{"formula": "hafnium oxysulfide", "sg": "P2_13", "xc": "PBEsol", "mean atomic volume [Å³/atom]": 15.0}